DFT results

Within DFT (r2SCAN), substitutional antimony on the mercury site in In4HgSeTe2 (P2/m, monoclinic) (1 in 4) is found to have a density of states N(E) averaged over approximately E_F ± 0.4 eV of 0.344 states/eV per atom. Within hybrid DFT (HSE06), substitutional zirconium on the tantalum site in TaNb2Mo3 (Cmm2, orthorhombic) (1 in 4) is found to have a density of states N(E) averaged over approximately E_F ± 0.4 eV of 0.657 states/eV per atom. Within r2SCAN+rVV10, substitutional cadmium on the gallium site (next to 12 Fe and 2 Ga) in Fe13Ga3 (Amm2, orthorhombic) (1 in 6) is found to have a density of states N(E) averaged over approximately E_F ± 0.4 eV of 0.511 states/eV per atom, a spin polarisation near the Fermi level of -38.47 %, a total magnetization of the cell of 68.35 μ_B and a largest local spin magnetic moment μ_spin of 2.817 μ_B. Nb8V (I4/mmm) was studied in HSEsol, where its density of states N(E) averaged over approximately E_F ± 0.4 eV equals 1.190 states/eV per atom. Within DFT (r2SCAN), Nb2VMo (F-43m, cubic) is found to have a density of states N(E) averaged over approximately E_F ± 0.4 eV of 1.168 states/eV per atom. A neutral nitrogen-on-phosphorus antisite defect in In4N2PAs (P3m1, trigonal) (32-atom cell) was studied in DFT (PBEsol), where its density of states N(E) averaged over approximately E_F ± 0.4 eV equals 0.121 states/eV per atom. Ba2LaHfO6 (C2/m, monoclinic) was studied in HISS, where its density of states N(E) averaged over approximately E_F ± 0.4 eV equals 0.773 states/eV per atom. Within DFT (r2SCAN), a neutral ruthenium vacancy in RuCo2Al3 (P4/mmm, tetragonal) (24-atom cell) is found to have a density of states N(E) averaged over approximately E_F ± 0.4 eV of 0.380 states/eV per atom. Ca3RhGa3Ge2 (P-62m) was studied in DFT (LDA), where its density of states N(E) averaged over approximately E_F ± 0.4 eV equals 0.456 states/eV per atom. Within DFT (r2SCAN), substitutional phosphorus on the tellurium site (site 1 of 2) in In4BiTe3 (I4/mmm, tetragonal) (1 in 12) is found to have a density of states N(E) averaged over approximately E_F ± 0.4 eV of 0.324 states/eV per atom. Ti substituting for In in alpha′-Ag3In (Pm-3m) (1 in 8) was studied in DFT (LDA), where its density of states N(E) averaged over approximately E_F ± 0.4 eV equals 0.366 states/eV per atom. A neutral ruthenium vacancy in YMnRuC2 (I-4m2, tetragonal) (25-atom cell) was studied in DFT (LDA), where its density of states N(E) averaged over approximately E_F ± 0.4 eV equals 0.658 states/eV per atom and its largest local spin magnetic moment μ_spin equals 0.002 μ_B. A neutral native titanium interstitial in TiNbAlN (P-6m2, hexagonal) (32-atom cell) was studied in DFT (PBEsol), where its density of states N(E) averaged over approximately E_F ± 0.4 eV equals 0.501 states/eV per atom. Within optB86b-vdW, Ru substituting for Ta in TaS2 (R-3m) (25% Ru) is found to have a density of states N(E) averaged over approximately E_F ± 0.4 eV of 0.593 states/eV per atom, a spin polarisation near the Fermi level of -5.75 %, a total magnetization of the cell of 1.541 μ_B and a largest local spin magnetic moment μ_spin of 1.089 μ_B. Within hybrid DFT (HSE06), substitutional bismuth on the germanium site in Sc3GeS2 (P-3m1, trigonal) (1 in 4) is found to have a density of states N(E) averaged over approximately E_F ± 0.4 eV of 0.309 states/eV per atom. Within DFT (LDA), substitutional gallium on the zinc site in BaIrNiZn (R3m, rhombohedral) (1 in 8) is found to have a density of states N(E) averaged over approximately E_F ± 0.4 eV of 0.730 states/eV per atom.